Relaxed structures from a DFT study of these cases:
- a regular As-As bond with added H near the interface of Al2O3 on As-terminated GaAs(001)
- a regular As-As bond near the interface of Al2O3 on As-terminated GaAs(001)

They can include metastable forms and reference structures, such as a clean host or a free molecule. Learned potentials proposed many of the starting structures, and made any amorphous part.

A periodic cell (Al56As56Ga48H5O78, charge -1), relaxed in r2SCAN:
243
Lattice="11.3358 0 0 0 11.3358 0 -0.0883 -0.3394 31.3893" pbc="T T T"
As 9.628 3.472 0.056
As 3.64 3.537 0.266
As 1.128 6.541 0.274
As 7.532 7.3 0.315
As 0.873 0.399 0.382
H 0.06 5.484 0.502
As 10.321 10.021 0.552
As 4.853 10.15 0.737
As 6.561 0.587 0.923
Ga 8.572 5.277 1.414
Ga 11.161 2.518 1.635
Ga 2.703 5.272 1.701
Ga 5.375 2.677 1.765
Ga 0.036 8.066 1.825
Ga 5.893 8.173 1.883
Ga 2.753 11.015 1.896
Ga 8.574 10.937 2.084
As 7.07 3.966 3.02
As 4.235 6.734 3.061
As 9.838 6.675 3.135
As 1.317 3.847 3.164
As 4.122 1.16 3.296
As 9.935 1.157 3.304
As 1.439 9.482 3.265
As 7.144 9.531 3.456
Ga 5.646 5.322 4.519
Ga 8.41 2.563 4.598
Ga 11.271 5.288 4.579
Ga 2.867 8.064 4.636
Ga 2.708 2.538 4.702
Ga 8.544 8.038 4.735
Ga -0.002 10.969 4.654
Ga 5.607 11.028 4.679
As 7.052 1.107 6.046
As 4.224 3.943 6.017
As 9.854 3.917 6.048
As 1.396 6.673 6.019
As 1.368 1.052 6.1
As 7.026 6.675 6.065
As 4.221 9.546 6.054
As 9.935 9.54 6.074
Ga 5.618 2.511 7.455
Ga 11.261 2.474 7.484
Ga 2.808 5.307 7.489
Ga 8.452 5.295 7.501
Ga 0.018 8.116 7.464
Ga 5.644 8.138 7.485
Ga 2.809 10.963 7.49
Ga 8.477 10.98 7.46
As 4.231 1.067 8.87
As 9.87 1.051 8.91
As 1.375 3.879 8.89
As 7.036 3.881 8.901
As 4.22 6.731 8.908
As 9.898 6.728 8.867
As 1.407 9.528 8.889
As 7.067 9.562 8.888
Ga 2.8 2.453 10.313
Ga 8.438 2.467 10.336
Ga 5.641 5.308 10.328
Ga 11.288 5.309 10.31
Ga 2.808 8.141 10.349
Ga 8.495 8.133 10.312
Ga -0.022 10.936 10.297
Ga 5.652 11.002 10.31
As 1.395 1.005 11.704
As 4.225 3.877 11.719
As 9.836 3.924 11.719
As 1.377 6.704 11.738
As 7.083 6.712 11.731
As 9.908 9.536 11.732
As 4.23 9.594 11.718
As 7.054 1.051 11.772
Ga 11.251 2.433 13.03
Ga 2.801 5.276 13.149
Ga 5.682 8.185 13.096
Ga 5.631 2.491 13.193
Ga 11.297 8.104 13.183
Ga 2.826 10.977 13.204
Ga 8.51 10.956 13.173
Ga 8.444 5.305 13.255
As 1.359 3.758 14.438
As 9.918 1.08 14.526
As 4.261 6.763 14.47
As 4.23 1.095 14.626
As 1.405 9.504 14.581
As 7.089 9.53 14.554
As 7.009 3.875 14.691
As 9.906 6.711 14.671
Ga 11.237 5.036 15.915
Ga 0.058 11.01 15.944
Ga 2.756 2.494 16.048
Ga 5.483 5.323 16.035
Ga 2.923 8.165 15.986
Ga 5.69 10.979 15.976
Ga 8.508 2.422 16.076
Ga 8.504 8.188 16.112
As 1.926 6.052 17.024
As 9.544 10.104 17.142
As 4.561 9.326 17.291
As 3.708 4.338 17.449
As 1.461 0.935 17.508
As 7.052 0.995 17.543
As 10.05 3.641 17.482
As 7.046 6.677 17.526
H 0.383 1.991 17.706
H 5.936 2.066 17.707
H 1.438 6.258 18.452
Al 8.674 5.241 18.589
Al 10.043 9.845 19.401
Al 4.272 10.23 19.457
O 9.742 6.128 19.68
Al 6.382 7.463 19.723
O 10.922 8.34 19.958
O 5.3 0.304 20.06
O 8.42 10.152 20.12
O 2.578 10.341 20.091
Al 7.263 0.145 20.228
O 8.183 4.358 20.16
O 2.262 7.525 20.242
Al 1.474 0.6 20.327
O 2.727 2.024 20.25
O 5.126 8.794 20.277
O 5.476 3.256 20.41
O 5.128 6.272 20.432
Al 1.216 9.101 20.37
O 0.056 10.671 20.406
Al 4.439 1.799 20.548
O 8.255 1.618 20.556
O 0.252 1.99 20.605
O 0.355 4.651 20.61
Al 3.96 7.564 20.748
Al 7.24 3.081 20.801
O 2.838 4.71 20.799
Al 1.545 5.941 20.751
O 7.764 7.761 20.781
Al 1.534 3.291 20.922
Al 9.887 4.772 20.906
Al 9.601 7.436 20.906
Al 4.591 4.712 21.103
Al 9.98 1.679 21.271
Al 7.878 9.263 21.831
O 9.696 3.287 22.064
O 9.616 8.924 22.142
O 7.196 10.94 22.097
O 1.769 0.629 22.242
O 9.742 6.069 22.161
O 1.092 9.088 22.152
O 4.402 1.69 22.326
Al 10.95 10.148 22.353
O 10.144 0.425 22.491
O 1.311 6.389 22.486
O 3.764 7.678 22.485
O 7.004 2.922 22.583
O 4.841 4.534 22.829
O 1.483 3.455 22.868
Al 3.388 0.391 22.991
Al 2.068 7.926 23.009
O 4.09 10.224 23.005
O 6.698 8.541 23.163
Al 4.951 8.809 23.235
Al 5.437 2.617 23.421
Al 8.564 3.077 23.404
Al 1.338 1.804 23.529
Al 7.507 0.238 23.725
Al 1.309 5.071 23.666
Al 9.538 5.948 23.878
O 8.63 1.564 24.222
O 11.207 10.346 24.171
O 6.009 0.945 24.356
O 8.497 4.523 24.362
Al 10.044 0.424 24.498
O 2.731 1.14 24.473
O 8.759 7.398 24.455
O 8.654 10.433 24.549
O -0.035 1.816 24.584
Al 4.599 5.069 24.561
O 11.102 5.375 24.628
O 2.752 5.608 24.57
O 2.048 8.479 24.675
Al 6.743 7.68 24.805
O 4.95 3.333 24.931
O 4.94 8.251 24.925
O 6.287 5.944 25.009
Al 9.118 8.906 25.319
Al 0.778 9.536 25.383
Al 7.504 4.907 25.825
Al 3.497 9.005 25.778
Al 5.611 0.371 25.985
O 4.245 10.602 25.962
Al 2.851 0.556 26.162
O 7.577 8.531 26.256
O 10.727 8.767 26.279
Al -0.014 2.002 26.356
Al 10.826 5.123 26.448
Al 2.726 6.045 26.353
O 1.895 10.372 26.385
O 10.308 0.538 26.494
O 4.144 5.052 26.471
O 9.002 5.628 26.608
Al 4.73 3.4 26.706
O 4.461 1.53 26.823
O 1.706 1.885 26.809
O 6.984 0.066 26.926
O 6.558 3.846 26.949
O 10.628 3.477 26.953
O 1.129 5.63 26.953
O 3.171 7.691 26.951
Al 7.717 8.411 27.981
Al 11.12 8.701 28.091
Al 10.335 0.339 28.262
O 3.763 3.165 28.412
Al 8.843 5.662 28.387
O 7.429 6.746 28.488
Al 6.943 0.146 28.641
Al 1.719 2.37 28.555
O 9.412 8.614 28.611
Al 4.444 1.408 28.73
O 11.206 1.788 28.744
Al 6.815 3.581 28.721
O 10.552 5.517 28.698
O 1.042 7.634 28.671
Al 2.965 7.719 28.744
O 0.194 10.357 28.658
O 8.485 4.026 28.873
Al 1.047 5.752 28.891
O 5.142 -0.228 28.996
O 6.239 1.94 28.981
O 8.808 0.029 29.104
O 2.661 0.902 29.06
Al 10.551 3.551 29.082
O 1.076 3.91 29.141
O 2.912 5.911 29.068
O 7.116 9.545 29.219
O 4.848 7.801 29.28
O 5.664 4.87 29.383
O 2.944 9.439 29.366
Al 1.751 10.757 29.548
Al 3.906 4.5 29.622
Al 6.11 6.578 29.734
Al 4.757 9.557 29.734
Al 8.81 9.744 29.946
H 6.852 0.415 30.856

A periodic cell (Al56As56Ga48H5O78, net moment 1 μB), relaxed in r2SCAN:
243
Lattice="11.3358 0 0 0 11.3358 0 -0.0883 -0.3394 31.3893" pbc="T T T"
As 9.627 3.467 0.052
As 3.64 3.524 0.27
As 1.124 6.53 0.274
As 7.54 7.301 0.315
As 0.875 0.399 0.383
H 0.058 5.473 0.513
As 10.326 10.02 0.554
As 4.856 10.149 0.741
As 6.565 0.585 0.924
Ga 8.577 5.276 1.407
Ga 11.165 2.516 1.629
Ga 2.707 5.268 1.697
Ga 5.381 2.674 1.763
Ga 0.039 8.065 1.819
Ga 5.899 8.173 1.881
Ga 2.757 11.015 1.894
Ga 8.579 10.936 2.083
As 7.076 3.966 3.015
As 4.24 6.733 3.054
As 9.843 6.674 3.13
As 1.32 3.845 3.16
As 4.127 1.16 3.294
As 9.94 1.157 3.3
As 1.443 9.48 3.26
As 7.149 9.532 3.454
Ga 5.652 5.323 4.508
Ga 8.415 2.565 4.587
Ga 11.276 5.289 4.569
Ga 2.874 8.064 4.625
Ga 0.004 10.969 4.643
Ga 2.713 2.539 4.693
Ga 8.551 8.039 4.726
Ga 5.612 11.029 4.671
As 7.058 1.109 6.037
As 4.229 3.944 6.008
As 9.86 3.918 6.039
As 1.402 6.674 6.01
As 4.226 9.547 6.045
As 1.373 1.053 6.09
As 7.031 6.677 6.055
As 9.941 9.542 6.065
Ga 5.625 2.514 7.439
Ga 0.026 8.118 7.448
Ga 8.485 10.983 7.443
Ga 11.267 2.477 7.467
Ga 2.814 5.309 7.473
Ga 8.458 5.297 7.484
Ga 5.651 8.142 7.467
Ga 2.814 10.965 7.474
As 4.237 1.07 8.856
As 9.877 1.055 8.898
As 1.38 3.881 8.877
As 7.043 3.885 8.889
As 4.225 6.737 8.894
As 9.905 6.73 8.853
As 1.411 9.532 8.877
As 7.074 9.565 8.874
Ga 2.806 2.457 10.289
Ga 8.447 2.472 10.315
Ga 5.648 5.315 10.302
Ga 11.294 5.311 10.289
Ga 2.814 8.145 10.326
Ga 8.504 8.138 10.287
Ga -0.018 10.941 10.277
Ga 5.66 11.007 10.285
As 1.401 1.009 11.688
As 4.228 3.889 11.696
As 9.843 3.929 11.707
As 1.38 6.712 11.719
As 7.093 6.717 11.711
As 9.909 9.543 11.718
As 4.238 9.598 11.698
As 7.06 1.058 11.752
Ga 11.257 2.435 13.01
Ga 2.8 5.28 13.118
Ga 5.693 8.194 13.063
Ga 8.512 10.968 13.149
Ga 5.642 2.51 13.155
Ga 8.451 5.315 13.231
Ga -0.037 8.109 13.155
Ga 2.837 10.982 13.175
As 1.369 3.762 14.418
As 4.294 6.749 14.439
As 9.928 1.077 14.509
As 7.107 9.516 14.542
As 4.236 1.119 14.587
As 1.409 9.513 14.557
As 7.019 3.882 14.669
As 9.908 6.722 14.655
Ga 11.241 5.044 15.879
Ga 2.89 8.091 15.913
Ga 0.065 11.016 15.937
Ga 5.765 11.046 15.907
Ga 8.506 2.416 16.043
Ga 2.762 2.504 16.029
Ga 5.482 5.303 16.021
Ga 8.538 8.209 16.114
As 1.924 6.039 17.014
As 4.25 9.658 17.18
As 9.555 10.124 17.154
As 10.017 3.68 17.449
As 3.712 4.337 17.449
As 1.46 0.961 17.488
As 7.06 1.016 17.541
As 6.996 6.742 17.508
H 0.374 2.034 17.705
H 5.935 2.081 17.677
H 1.454 6.318 18.427
Al 8.639 5.269 18.612
Al 10.041 9.842 19.419
Al 4.271 10.232 19.506
O 9.725 6.132 19.693
Al 6.391 7.423 19.759
O 10.917 8.334 19.966
O 5.307 0.294 20.075
O 8.414 10.141 20.129
O 2.576 10.331 20.1
O 8.167 4.361 20.16
O 2.252 7.506 20.244
O 5.1 8.752 20.175
Al 7.269 0.134 20.282
O 2.724 2.012 20.259
Al 1.469 0.594 20.366
O 5.473 3.248 20.418
Al 1.208 9.09 20.384
O 0.062 10.664 20.412
O 5.133 6.254 20.457
O 8.251 1.615 20.56
Al 4.437 1.794 20.566
O 0.248 1.985 20.612
O 0.349 4.648 20.612
Al 3.95 7.543 20.75
Al 7.237 3.078 20.817
O 2.837 4.701 20.81
Al 1.542 5.93 20.784
O 7.761 7.752 20.808
Al 1.529 3.284 20.94
Al 9.881 4.772 20.92
Al 9.605 7.436 20.93
Al 4.588 4.696 21.13
Al 9.978 1.675 21.288
Al 7.88 9.251 21.868
O 9.684 3.285 22.066
O 7.204 10.934 22.118
O 9.745 6.066 22.176
O 9.62 8.92 22.154
O 1.09 9.078 22.163
O 1.769 0.624 22.258
O 4.398 1.693 22.339
Al 10.953 10.144 22.379
O 10.144 0.418 22.498
O 1.313 6.38 22.508
O 3.764 7.688 22.482
O 7.003 2.914 22.594
O 4.841 4.527 22.849
O 1.477 3.451 22.88
O 4.124 10.233 22.937
Al 3.394 0.386 23.008
Al 2.068 7.919 23.028
O 6.688 8.537 23.174
Al 4.942 8.812 23.264
Al 5.438 2.608 23.442
Al 8.562 3.073 23.42
Al 1.338 1.8 23.553
Al 1.306 5.065 23.697
Al 7.511 0.233 23.751
Al 9.536 5.943 23.899
O 8.634 1.558 24.234
O 11.218 10.35 24.186
O 6.009 0.942 24.365
O 8.49 4.521 24.37
Al 10.048 0.42 24.529
O 2.732 1.128 24.486
O 8.752 7.399 24.46
O -0.036 1.816 24.601
Al 4.598 5.062 24.583
O 11.099 5.373 24.648
O 2.755 5.609 24.585
O 8.659 10.423 24.559
O 2.054 8.488 24.684
Al 6.738 7.674 24.823
O 4.944 3.324 24.947
O 4.931 8.25 24.942
O 6.283 5.94 25.02
Al 9.115 8.896 25.341
Al 0.778 9.534 25.405
Al 7.499 4.902 25.839
Al 3.488 9.005 25.809
O 4.246 10.602 25.945
Al 5.61 0.37 25.998
Al 2.853 0.554 26.179
O 7.57 8.526 26.267
O 10.726 8.76 26.29
Al -0.016 1.998 26.381
Al 2.73 6.037 26.375
O 1.907 10.36 26.406
O 10.308 0.525 26.5
O 4.149 5.046 26.484
Al 10.822 5.126 26.48
O 8.992 5.629 26.612
Al 4.728 3.392 26.724
O 4.458 1.521 26.836
O 1.708 1.884 26.814
O 6.988 0.061 26.93
O 10.616 3.473 26.963
O 6.556 3.837 26.959
O 1.135 5.62 26.964
O 3.17 7.686 26.969
Al 7.709 8.405 27.994
Al 11.116 8.688 28.109
Al 10.332 0.324 28.271
O 3.758 3.158 28.421
Al 8.836 5.662 28.392
O 7.419 6.739 28.493
Al 6.943 0.14 28.647
Al 1.725 2.367 28.563
O 9.406 8.604 28.62
Al 4.443 1.401 28.745
O 11.206 1.778 28.731
Al 6.816 3.574 28.733
O 10.551 5.518 28.676
O 1.042 7.626 28.684
O 0.193 10.346 28.665
Al 2.964 7.712 28.763
O 8.486 4.024 28.878
Al 1.048 5.745 28.904
O 5.14 -0.236 28.995
O 6.238 1.933 28.989
O 8.806 0.019 29.11
O 2.66 0.894 29.064
Al 10.544 3.541 29.075
O 1.067 3.902 29.147
O 2.913 5.902 29.076
O 7.109 9.539 29.229
O 4.845 7.793 29.293
O 5.664 4.861 29.394
O 2.945 9.433 29.376
Al 3.906 4.492 29.633
Al 1.751 10.749 29.554
Al 6.106 6.57 29.745
Al 4.76 9.55 29.74
Al 8.804 9.735 29.958
H 6.854 0.414 30.856

A periodic cell (Al56As56Ga48H5O78, net moment 1 μB), relaxed in r2SCAN:
243
Lattice="11.3358 0 0 0 11.3358 0 -0.0883 -0.3394 31.3893" pbc="T T T"
As 9.623 3.472 0.051
As 3.633 3.531 0.267
As 1.118 6.537 0.268
As 7.534 7.306 0.314
As 0.869 0.405 0.379
H 0.051 5.482 0.506
As 10.321 10.026 0.552
As 4.85 10.156 0.738
As 6.559 0.592 0.92
Ga 8.571 5.282 1.406
Ga 11.158 2.523 1.629
Ga 2.699 5.275 1.693
Ga 5.373 2.68 1.761
Ga 0.032 8.071 1.817
Ga 5.891 8.18 1.879
Ga 2.75 11.022 1.892
Ga 8.571 10.943 2.079
As 7.067 3.974 3.013
As 4.23 6.742 3.052
As 9.835 6.682 3.128
As 1.312 3.855 3.157
As 4.118 1.168 3.292
As 9.93 1.164 3.297
As 1.434 9.489 3.258
As 7.139 9.54 3.452
Ga 5.642 5.332 4.505
Ga 8.405 2.573 4.586
Ga 11.267 5.297 4.567
Ga 2.863 8.072 4.624
Ga -0.007 10.977 4.641
Ga 2.703 2.548 4.691
Ga 8.541 8.047 4.724
Ga 5.602 11.037 4.669
As 7.046 1.119 6.035
As 9.849 3.927 6.037
As 4.217 3.955 6.006
As 1.39 6.684 6.009
As 4.212 9.558 6.043
As 1.36 1.063 6.089
As 7.02 6.686 6.053
As 9.929 9.551 6.064
Ga 5.612 2.524 7.437
Ga 0.012 8.128 7.446
Ga 8.472 10.993 7.442
Ga 11.254 2.486 7.468
Ga 2.802 5.32 7.472
Ga 8.445 5.306 7.482
Ga 5.637 8.153 7.463
Ga 2.799 10.976 7.472
As 4.221 1.082 8.854
As 9.861 1.064 8.898
As 1.367 3.893 8.877
As 7.029 3.895 8.887
As 9.891 6.74 8.85
As 4.211 6.75 8.891
As 1.395 9.545 8.876
As 7.058 9.576 8.872
Ga 2.793 2.469 10.29
Ga 8.428 2.48 10.316
Ga 5.636 5.331 10.297
Ga 11.28 5.324 10.288
Ga 8.487 8.146 10.283
Ga 2.799 8.159 10.323
Ga 5.642 11.018 10.282
Ga 11.3 10.95 10.28
As 1.386 1.02 11.686
As 4.218 3.907 11.692
As 9.826 3.94 11.701
As 1.366 6.729 11.718
As 7.077 6.73 11.713
As 4.221 9.612 11.699
As 9.885 9.551 11.718
As 7.035 1.068 11.754
Ga 11.239 2.446 13.002
Ga 2.79 5.298 13.111
Ga 5.676 8.208 13.061
Ga 8.482 10.97 13.148
Ga 5.623 2.53 13.157
Ga 8.435 5.322 13.229
Ga 11.278 8.122 13.156
Ga 2.822 10.998 13.176
As 1.35 3.786 14.399
As 4.29 6.758 14.445
As 9.896 1.089 14.491
As 4.208 1.152 14.591
As 1.381 9.533 14.556
As 7.082 9.52 14.557
As 7.015 3.887 14.677
As 9.895 6.723 14.656
Ga 11.22 5.035 15.879
Ga 2.845 8.077 15.881
Ga 0.026 11.058 15.936
Ga 5.757 11.09 15.882
Ga 2.696 2.534 16.044
Ga 5.474 5.301 16.023
Ga 8.514 2.429 16.054
Ga 8.529 8.204 16.114
As 1.902 6.042 17.01
H 2.936 10.879 17.102
As 4.076 9.816 17.157
As 9.537 10.121 17.151
As 7.057 1.02 17.541
As 1.32 1.072 17.495
As 10.102 3.6 17.468
As 3.694 4.35 17.451
As 7.028 6.697 17.509
H 5.934 2.087 17.689
H 1.431 6.347 18.417
Al 8.691 5.223 18.588
Al 10.043 9.842 19.411
Al 4.287 10.221 19.527
O 9.742 6.12 19.683
Al 6.417 7.387 19.752
O 10.926 8.333 19.953
O 5.313 0.286 20.082
O 8.188 4.345 20.147
O 5.109 8.724 20.123
O 8.416 10.133 20.127
O 2.574 10.343 20.066
O 2.731 2.013 20.249
O 2.265 7.507 20.234
Al 7.278 0.129 20.286
Al 1.456 0.611 20.34
O 5.482 3.241 20.415
Al 1.215 9.094 20.371
O 0.062 10.666 20.405
O 5.152 6.239 20.46
O 8.258 1.609 20.561
Al 4.441 1.791 20.565
O 0.251 1.996 20.63
O 0.36 4.649 20.613
Al 3.965 7.525 20.736
Al 7.247 3.074 20.813
O 2.847 4.704 20.808
Al 1.55 5.931 20.777
O 7.775 7.742 20.805
Al 1.539 3.287 20.937
Al 9.892 4.766 20.919
Al 9.618 7.428 20.917
Al 4.596 4.686 21.131
Al 9.981 1.676 21.291
Al 7.893 9.244 21.863
O 9.687 3.285 22.07
O 9.634 8.914 22.145
O 1.105 9.082 22.149
O 7.212 10.926 22.116
O 1.774 0.623 22.244
O 9.752 6.063 22.168
O 4.4 1.694 22.336
Al 10.963 10.144 22.369
O 10.146 0.413 22.495
O 1.322 6.384 22.501
O 3.777 7.689 22.467
O 7.007 2.912 22.591
O 4.847 4.521 22.849
O 1.489 3.453 22.878
O 4.137 10.233 22.898
Al 3.395 0.381 22.995
Al 2.08 7.922 23.015
O 6.694 8.532 23.165
Al 4.95 8.814 23.257
Al 5.442 2.606 23.44
Al 8.564 3.071 23.42
Al 1.342 1.797 23.539
Al 7.517 0.229 23.749
Al 1.313 5.067 23.691
Al 9.541 5.942 23.891
O 8.639 1.555 24.231
O 11.228 10.348 24.178
O 6.014 0.94 24.358
O 8.493 4.521 24.367
Al 10.055 0.416 24.52
O 2.732 1.118 24.476
O 8.756 7.397 24.453
O -0.031 1.814 24.59
Al 4.601 5.059 24.583
O 11.104 5.374 24.641
O 2.761 5.61 24.581
O 8.667 10.419 24.554
O 2.064 8.491 24.671
Al 6.743 7.672 24.816
O 4.947 3.32 24.946
O 4.936 8.253 24.933
O 6.285 5.939 25.017
Al 9.12 8.893 25.337
Al 0.785 9.531 25.397
Al 7.502 4.902 25.837
Al 3.492 9.004 25.804
O 4.25 10.601 25.928
Al 5.613 0.369 25.992
Al 2.855 0.551 26.171
O 7.574 8.523 26.262
O 10.732 8.758 26.283
Al -0.012 1.998 26.368
Al 2.733 6.035 26.372
O 1.914 10.353 26.402
O 10.315 0.525 26.492
O 4.151 5.044 26.481
Al 10.826 5.124 26.472
O 8.997 5.63 26.609
Al 4.731 3.389 26.722
O 4.459 1.517 26.831
O 1.711 1.88 26.809
O 6.99 0.059 26.923
O 10.62 3.472 26.953
O 6.559 3.837 26.956
O 1.137 5.619 26.959
O 3.173 7.684 26.963
Al 7.712 8.403 27.989
Al 11.12 8.69 28.102
Al 10.335 0.326 28.264
O 3.764 3.157 28.417
Al 8.839 5.66 28.389
O 7.422 6.738 28.49
Al 6.944 0.137 28.64
Al 1.723 2.364 28.559
O 9.409 8.604 28.613
Al 4.444 1.399 28.74
O 11.206 1.779 28.729
Al 6.818 3.572 28.73
O 10.553 5.516 28.676
O 1.044 7.625 28.677
O 0.194 10.347 28.659
Al 2.965 7.712 28.757
O 8.488 4.022 28.872
Al 1.049 5.744 28.9
O 5.141 -0.239 28.987
O 6.239 1.931 28.983
O 8.808 0.02 29.102
O 2.661 0.894 29.062
Al 10.546 3.542 29.076
O 1.07 3.901 29.142
O 2.914 5.901 29.071
O 7.114 9.54 29.222
O 4.846 7.794 29.288
O 5.666 4.861 29.391
O 2.943 9.433 29.372
Al 3.908 4.492 29.629
Al 1.75 10.75 29.552
Al 6.107 6.571 29.741
Al 4.757 9.551 29.738
Al 8.807 9.737 29.95
H 6.847 0.418 30.851

A periodic cell (Al56As56Ga48H5O78, net moment 1 μB), relaxed in r2SCAN:
243
Lattice="11.3358 0 0 0 11.3358 0 -0.0883 -0.3394 31.3893" pbc="T T T"
As 9.622 3.473 0.051
As 3.632 3.531 0.268
As 1.117 6.537 0.269
As 7.533 7.307 0.314
As 0.869 0.405 0.379
H 0.05 5.481 0.506
As 10.32 10.027 0.552
As 4.848 10.155 0.739
As 6.557 0.591 0.92
Ga 8.57 5.283 1.406
Ga 11.157 2.523 1.629
Ga 2.699 5.275 1.693
Ga 5.373 2.68 1.761
Ga 0.032 8.071 1.817
Ga 5.89 8.18 1.879
Ga 2.749 11.022 1.892
Ga 8.57 10.943 2.079
As 7.066 3.974 3.012
As 4.23 6.742 3.052
As 9.835 6.682 3.128
As 1.312 3.855 3.157
As 4.117 1.168 3.292
As 9.93 1.165 3.297
As 1.433 9.489 3.259
As 7.139 9.54 3.452
Ga 5.642 5.332 4.505
Ga 8.405 2.573 4.585
Ga 11.267 5.297 4.567
Ga 2.863 8.073 4.623
Ga -0.007 10.978 4.642
Ga 2.703 2.549 4.691
Ga 8.541 8.048 4.724
Ga 5.602 11.038 4.669
As 7.046 1.119 6.035
As 9.849 3.927 6.037
As 4.218 3.956 6.006
As 1.391 6.684 6.008
As 4.214 9.558 6.042
As 1.36 1.064 6.089
As 7.02 6.687 6.054
As 9.929 9.552 6.064
Ga 5.613 2.525 7.437
Ga 0.013 8.129 7.446
Ga 8.471 10.994 7.442
Ga 11.254 2.487 7.469
Ga 2.802 5.321 7.472
Ga 8.447 5.306 7.481
Ga 5.638 8.153 7.464
Ga 2.801 10.977 7.471
As 4.222 1.083 8.853
As 9.861 1.066 8.898
As 1.368 3.895 8.877
As 7.03 3.896 8.886
As 9.892 6.741 8.85
As 4.212 6.751 8.892
As 1.397 9.545 8.874
As 7.058 9.577 8.872
Ga 2.794 2.471 10.288
Ga 8.428 2.482 10.317
Ga 5.637 5.331 10.297
Ga 11.281 5.326 10.289
Ga 8.488 8.148 10.282
Ga 2.8 8.161 10.324
Ga 5.643 11.02 10.283
Ga 11.303 10.952 10.275
As 1.384 1.025 11.682
As 4.222 3.904 11.691
As 9.826 3.942 11.702
As 1.369 6.729 11.721
As 7.077 6.733 11.711
As 9.892 9.55 11.712
As 4.22 9.616 11.7
As 7.037 1.068 11.757
Ga 11.241 2.45 13.004
Ga 2.796 5.296 13.111
Ga 5.678 8.213 13.059
Ga 8.495 10.971 13.142
Ga 5.623 2.528 13.162
Ga 8.434 5.324 13.226
Ga 11.279 8.123 13.157
Ga 2.817 11.004 13.172
As 1.352 3.789 14.401
As 4.283 6.769 14.441
As 9.9 1.093 14.493
As 7.085 9.535 14.547
As 4.188 1.162 14.596
As 1.368 9.554 14.555
As 7.013 3.892 14.678
As 9.892 6.724 14.654
Ga 11.221 5.04 15.876
Ga 2.822 8.101 15.858
Ga 5.754 11.121 15.857
Ga 5.473 5.311 16.022
Ga 0.027 11.068 15.952
Ga 8.518 2.434 16.055
Ga 2.69 2.542 16.06
Ga 8.526 8.207 16.11
As 1.895 6.062 17.001
As 4.287 9.624 17.155
As 9.529 10.126 17.151
H 5.388 8.603 17.364
As 1.365 1.038 17.504
As 7.053 1.026 17.538
As 10.134 3.576 17.464
As 3.688 4.372 17.452
As 7.07 6.652 17.518
H 5.933 2.096 17.688
H 1.422 6.369 18.406
Al 8.727 5.194 18.59
Al 10.036 9.841 19.411
Al 4.269 10.232 19.506
O 9.753 6.11 19.691
Al 6.419 7.382 19.752
O 10.92 8.333 19.949
O 5.303 0.288 20.073
O 8.204 4.33 20.149
O 5.106 8.733 20.124
O 8.407 10.127 20.127
O 2.565 10.339 20.053
O 2.262 7.504 20.235
Al 7.27 0.124 20.288
Al 1.453 0.611 20.333
O 2.729 2.014 20.25
O 5.483 3.244 20.415
Al 1.209 9.091 20.367
O 0.055 10.665 20.405
O 5.149 6.242 20.459
O 8.255 1.602 20.563
Al 4.439 1.794 20.564
O 0.248 1.995 20.629
O 0.363 4.646 20.62
Al 3.963 7.532 20.735
Al 7.248 3.07 20.814
O 2.848 4.702 20.812
Al 1.553 5.929 20.784
O 7.775 7.736 20.806
Al 1.539 3.285 20.941
Al 9.897 4.761 20.932
Al 9.618 7.423 20.919
Al 4.597 4.689 21.132
Al 9.979 1.672 21.293
Al 7.89 9.241 21.863
O 9.691 3.279 22.077
O 9.632 8.912 22.144
O 1.102 9.081 22.146
O 7.207 10.923 22.117
O 1.773 0.622 22.241
O 9.752 6.061 22.175
O 4.401 1.693 22.335
Al 10.961 10.142 22.369
O 10.143 0.41 22.497
O 1.321 6.384 22.505
O 3.775 7.689 22.467
O 7.008 2.911 22.591
O 4.849 4.522 22.85
O 1.488 3.451 22.881
O 4.133 10.232 22.906
Al 3.394 0.382 22.994
Al 2.078 7.923 23.015
O 6.692 8.529 23.165
Al 4.949 8.813 23.256
Al 5.443 2.606 23.44
Al 8.564 3.068 23.424
Al 1.34 1.795 23.539
Al 7.515 0.227 23.749
Al 1.312 5.066 23.695
Al 9.54 5.94 23.898
O 8.636 1.552 24.234
O 11.225 10.345 24.177
O 6.012 0.939 24.359
O 8.492 4.519 24.37
Al 10.053 0.414 24.521
O 2.731 1.118 24.475
O 8.754 7.396 24.455
O -0.033 1.811 24.59
Al 4.602 5.059 24.583
O 11.103 5.373 24.646
O 2.761 5.609 24.583
O 8.664 10.417 24.555
O 2.062 8.491 24.671
Al 6.742 7.671 24.817
O 4.947 3.32 24.946
O 4.935 8.253 24.933
O 6.285 5.938 25.018
Al 9.118 8.892 25.338
Al 0.784 9.531 25.398
Al 7.5 4.901 25.839
Al 3.492 9.004 25.803
O 4.248 10.601 25.931
Al 5.611 0.369 25.992
Al 2.854 0.551 26.171
O 7.573 8.524 26.263
O 10.731 8.757 26.284
Al -0.013 1.997 26.368
Al 2.734 6.035 26.373
O 1.912 10.355 26.402
O 10.313 0.524 26.492
O 4.152 5.044 26.483
Al 10.825 5.125 26.479
O 8.994 5.63 26.609
Al 4.73 3.389 26.723
O 4.458 1.518 26.831
O 1.709 1.88 26.809
O 6.989 0.06 26.924
O 10.619 3.471 26.954
O 6.557 3.836 26.957
O 1.139 5.618 26.96
O 3.172 7.685 26.963
Al 7.711 8.404 27.99
Al 11.118 8.69 28.103
Al 10.334 0.326 28.264
O 3.76 3.157 28.418
Al 8.837 5.661 28.39
O 7.421 6.739 28.491
Al 6.943 0.138 28.641
Al 1.724 2.365 28.558
O 9.408 8.605 28.614
Al 4.443 1.399 28.741
O 11.206 1.779 28.73
Al 6.816 3.573 28.732
O 10.553 5.517 28.67
O 1.043 7.626 28.677
O 0.193 10.347 28.66
Al 2.964 7.712 28.758
O 8.487 4.024 28.874
Al 1.049 5.744 28.901
O 5.14 -0.238 28.988
O 6.237 1.931 28.984
O 8.807 0.021 29.103
O 2.659 0.895 29.062
Al 10.545 3.54 29.075
O 1.068 3.902 29.143
O 2.914 5.902 29.072
O 7.113 9.541 29.224
O 4.845 7.795 29.288
O 5.665 4.861 29.392
O 2.942 9.434 29.372
Al 3.906 4.492 29.63
Al 1.749 10.75 29.553
Al 6.105 6.571 29.742
Al 4.755 9.552 29.739
Al 8.807 9.738 29.951
H 6.844 0.419 30.852
